DFT results

Crystal, Space group, System, Functional, Remark, Result
gallium(III) nitride, -, "Mn–Be complex (Mn_Ga–Be_i), charge +2, Cs symmetry, local vibrational mode: the highest of 7", r²SCAN, -, Δω_harm (¹⁴N → ¹⁵N at an N site 1.64 Å from the defect Be) -4.7 cm-1
gallium(III) phosphide, -, "Si–H complex (Si_Ga–H_i), charge 0, C3v symmetry, local vibrational mode: the 2nd highest of 4, a bend or wag of H across its bond to Si, 2-fold degenerate", r²SCAN, -, change in harmonic wavenumber upon deuteration at the defect's H site -273.4 cm-1; harmonic isotopic frequency ratio ω_H/ωD (D substituted for the H atom of the defect) 1.398
A-lanthana, -, "substitutional C on the La site (CLa), charge +1, at a 4-fold site of O, 4-fold site of O and a 4-fold site of O, C1 symmetry, local vibrational mode: the 4th highest of 6", r²SCAN, "its lab check passed, but had no case like this; the structure may be metastable in r2SCAN", ¹²C→¹³C isotope shift of the harmonic frequency for the defect's C atom -25.8 cm-1
HfO2, Pca21, "N on O's site next to Si on Hf's site, charge +1, at a 3-fold site of O, C1 symmetry, local vibrational mode: the highest of 3, shared by the defect's N and Si", r²SCAN, "its lab check passed, but had no case like this", isotopic shift Δν in the harmonic approximation (³⁰Si relative to ²⁸Si at the Si atom of the defect) -11.5 cm-1; ν_harm(¹⁵N) − ν_harm(¹⁴N) for isotopic substitution of the defect N -11.7 cm-1; ¹⁶O → ¹⁸O isotope shift of the harmonic frequency for an O atom 1.67 Å from the defect Si atom -3.8 cm-1